Simulation summary

r2SCAN meta-GGA gives FrCm(SeO₄)₂ [P3̄, trigonal] an average volume of francium atoms by Bader partitioning of 42.4 Å3, a ⟨V_Bader⟩(Cm) of 18.0 Å3, an average volume of selenium atoms by Bader partitioning of 8.6 Å3 and an average volume of oxygen atoms by Bader partitioning of 18.9 Å3. r2SCAN meta-GGA gives Pu₂RhCu₃ [R3̄m, rhombohedral] a theoretical SOC-corrected band gap of 0.00 eV. r2SCAN meta-GGA gives CaIn2S4 [Cccm] an electron effective mass of 0.51 m_e. r2SCAN meta-GGA gives Pd8GaAl2 [Immm] an ε_2^inter(0.5 eV) of 96, an ε_2^inter(0.75 eV) of 49, an ε_2^inter(1 eV) of 35, an ε_2^inter(1.25 eV) of 27, an ε_2^inter(1.5 eV) of 26 and an ε_2^inter(2 eV) of 20. r2SCAN+rVV10 gives RbLiSnSe₂ [C2/m, monoclinic] a first-neighbor distance r(Li–Se) of 2.52 Å, a first-neighbor distance r(Sn–Se) of 2.70 Å and a first-neighbor distance r(Rb–Se) of 3.52 Å. r2SCAN meta-GGA predicts that Cs₂(PF₆)F₂ [C2/m, monoclinic] has an average Bader charge of Cs of 0.96 e, an average Bader charge of P of 4.00 e and an average Bader charge of F of -0.74 e. r2SCAN meta-GGA gives NiPt₂Ag [R3̄m, rhombohedral] a CIELAB lightness of 83, an a* of 2, a color parameter b* of 4 and a C* (CIELAB color) of 5. r2SCAN+U predicts that Tutton salt K₂Ni(SO₄)₂·6H₂O has a main component V_zz of the EFG tensor at K of 0.64 ×10²¹ V/m², an EFG asymmetry parameter η at the K site of 0.73, a size of the K NMR quadrupolar coupling C_Q of 0.931 MHz, a highest K NQR frequency of 0.505 MHz, a main component V_zz of the EFG tensor at Ni of -3.38 ×10²¹ V/m² and an EFG asymmetry parameter η at the Ni site of 0.24. r2SCAN+rVV10 shifted to the HSE06 gap gives BeCl₂·4H₂O [P2₁/c, monoclinic] a refractive index at 589 nm for light polarized along b of 1.54, a n(589 nm) nearly ⊥ ab of 1.55 and a refractive index for 589 nm light polarised at an angle of 5° to the a-axis of 1.56. When BeCl2(H2O)4 (phase not stated) is measured, the refractive index is 1.513 (at 589 nm, middle principal value). r2SCAN meta-GGA predicts that Ti(TeO₃)₂ [P2₁/c, monoclinic] has a slope of E_g versus pressure of -14.0 meV/GPa, a theoretical ∂E_g/∂(ln V) of 0.49 eV, a theoretical dE_g^dir/d ln V of 1.90 eV and a bulk modulus −V(∂P/∂V) of 35.2 GPa. r2SCAN meta-GGA predicts that Ti₄Cr₂Ga₃C₃ [C2/c, monoclinic] has a product of resistivity and electron mean free path along the least favourable axis of 62.8 ×10⁻¹⁶ Ω m². r2SCAN+rVV10 gives CsGdZnTeSe₂ [Cmcm, orthorhombic] a main component V_zz of the EFG tensor at Cs of -3.72 ×10²¹ V/m², an EFG asymmetry parameter η at the Cs site of 0.74, a size of the Cs NMR quadrupolar coupling C_Q of 0.308 MHz, a highest Cs NQR frequency of 0.062 MHz, a main component V_zz of the EFG tensor at Gd of 9.87 ×10²¹ V/m² and an EFG asymmetry parameter η at the Gd site of 0.43. r2SCAN+U gives La₂MgCrO₆ [P1̄, triclinic] a main component V_zz of the EFG tensor at La of -9.02 ×10²¹ V/m², an EFG asymmetry parameter η at the La site of 0.52, a size of the La NMR quadrupolar coupling C_Q of 44.9 MHz, a highest La NQR frequency of 9.35 MHz, a main component V_zz of the EFG tensor at Mg of -0.26 ×10²¹ V/m² and an EFG asymmetry parameter η at the Mg site of 0.33. r2SCAN+U gives Na₂LiCrF₆ [P2₁/c, monoclinic] an average volume of sodium atoms by Bader partitioning of 8.0 Å3, an average volume of lithium atoms by Bader partitioning of 2.9 Å3, an average volume of chromium atoms by Bader partitioning of 7.4 Å3 and an average volume of fluorine atoms by Bader partitioning of 13.8 Å3. r2SCAN+rVV10 predicts that Rb₅CeO₄ [Cmmm, orthorhombic] has a reflectance at 450 nm of 9 %, a reflectance at 550 nm of 6 %, a reflectance at 633 nm of 4 % and a reflectance at 650 nm of 3 %. r2SCAN+U predicts that Ba₂CoF₆ [I4/mmm, tetragonal] has a single-crystal elastic constant C11 of 133 GPa, a single-crystal elastic constant C12 of 35.0 GPa, a single-crystal elastic constant C13 of 49.2 GPa, a single-crystal elastic constant C33 of 78.9 GPa, a single-crystal elastic constant C44 of 32.3 GPa and a single-crystal elastic constant C66 of 23.8 GPa.